Calculations on a neutral Se-site vacancy (site 1 of 4) in MgCd7Se4Te4 [P3m1] (48-site supercell, all Δμ = 0 relative to the elemental phases) with DFT (r2SCAN) yield a defect formation enthalpy ΔHf of 3.1 eV.
Calculations on Nb substituting for W (6-fold site) in a sheet of WSTe (1 in 12) with r2SCAN+D3(BJ) yield a substitution energy E_sub of -1.1 eV.